Simulation summary

1. diamond-cubic Ge, substitutional Re (Re_Ge), net magnetization 1 μB (q = 0), 0 μB (q = -1): HSE06 (remark: such values missed their lab check) emission width at 0 K (electron capture at charge 0) 0.08 eV
2. alpha-Al2O3 (R-3c), P on O's site, net spin 0 μB at charge +7 and 1 μB at charge +6: HSE06 (remark: it has rearranged away from the named sites; one charge is never the lowest (negative U); the same atoms are lower as another defect; an unsure charge correction; such values missed their lab check) emission width at 0 K (electron capture at charge +7) 0.71 eV, emission width at 0 K (hole capture at charge +6) 0.79 eV
3. wurtzite GaN (P63mc), Rh on Ga's site, net spin 1 μB at charge +1 and 2 μB at charge 0: DD-r²SCAN (remark: such values missed their lab check) emission width at 0 K (electron capture at charge +1) 0.45 eV, emission width at 0 K (hole capture at charge 0) 0.41 eV
4. beta-N₄Si₃, Ir on the Si site (Ir_Si), net magnetization 1 μB (q = -4), 0 μB (q = -5): HISS (remark: an unsure charge correction; such values missed their lab check) emission width at 0 K (hole capture at charge -5) 0.52 eV